1. Al2 La1 Pd2 (P4/nmm), under biaxial strain of +1.5% in the (001) plane: DFT-r2SCAN (remark: doubtful) electronic density of states near the Fermi level (within about 0.2 eV) 0.594 states/eV per atom
2. Au4 Zn1 (I4/mmm): vdW-DF3-opt1 electronic density of states near the Fermi level (within about 0.2 eV) 0.280 states/eV per atom
3. Cu1 Ir1 Nb1 W1 (Pmm2): MS2 electronic density of states near the Fermi level (within about 0.2 eV) 0.610 states/eV per atom, Fermi velocity averaged over the Fermi surface 4.268 10⁵ m/s
4. Ru1 Si2 Ti2 (P4/mbm): DFT-HSE06 electronic density of states near the Fermi level (within about 0.2 eV) 0.317 states/eV per atom
5. Cu1 La2 Pd1 Si4 (Amm2), lattice parameters set to La₂NiCuSi₄ values: DFT-r2SCAN electronic density of states near the Fermi level (within about 0.2 eV) 0.253 states/eV per atom
6. AuAgPd2In2 (P3m1), +3% biaxial strain in the (0001) plane, other dimensions held: AM05 electronic density of states near the Fermi level (within about 0.2 eV) 0.398 states/eV per atom
7. WC-type zirconium monotelluride, ε = +2.4% along [112̄0], all other strain components zero: LAK electronic density of states near the Fermi level (within about 0.2 eV) 0.139 states/eV per atom
8. Mo2 Ni1 Pt1 (Pmm2), external pressure of 6 GPa: r2SCAN+SOC electronic density of states near the Fermi level (within about 0.2 eV) 0.751 states/eV per atom, Fermi velocity averaged over the Fermi surface 3.447 10⁵ m/s
9. full-Heusler ZrCo₂Ga (Fm3̄m), (001) plane strained biaxially by +2%, remaining dimensions unchanged: DFT-PBEsol electronic density of states near the Fermi level (within about 0.2 eV) 0.468 states/eV per atom, Fermi velocity averaged over the Fermi surface 3.018 10⁵ m/s, spin polarisation near the Fermi level 69.19 %, largest atomic spin magnetic moment 0.583 μB, spin-orbit-induced magnetic anisotropy energy (positive for an easy axis) 0.002 meV per atom, uniaxial magnetocrystalline anisotropy constant Ku (positive for easy axis) 0.025 MJ/m³
10. Ni1 Pt3 (P4/mmm): rSCAN (remark: not the ground state) electronic density of states near the Fermi level (within about 0.2 eV) 0.788 states/eV per atom, Fermi velocity averaged over the Fermi surface 4.881 10⁵ m/s, spin polarisation near the Fermi level -36.35 %, largest atomic spin magnetic moment 1.049 μB
11. Nb4GaC2P (P-6m2): AM05 electronic density of states near the Fermi level (within about 0.2 eV) 0.374 states/eV per atom
12. Co1 Mn1 Se2 (P4̄m2): DFT (LDA) (remark: doubtful) electronic density of states near the Fermi level (within about 0.2 eV) 1.062 states/eV per atom, Fermi velocity averaged over the Fermi surface 1.552 10⁵ m/s, spin polarisation near the Fermi level -22.84 %, largest atomic spin magnetic moment 2.330 μB
13. Hf1 Hg1 Ni4 (F4̄3m): HISS+SOC electronic density of states near the Fermi level (within about 0.2 eV) 0.421 states/eV per atom
14. KCaNb2O6 (Cmmm), +4.5% shear strain between [010] and [001]: optB88-vdW electronic density of states near the Fermi level (within about 0.2 eV) 0.181 states/eV per atom
15. Ta2V3W (R-3m), -1% biaxial strain in the (11-20) plane: HISS+SOC electronic density of states near the Fermi level (within about 0.2 eV) 0.220 states/eV per atom
16. Hf2CoAl3 (Cmmm), on the lattice of Ti2CoAl3: vdW-DF-C09 electronic density of states near the Fermi level (within about 0.2 eV) 0.721 states/eV per atom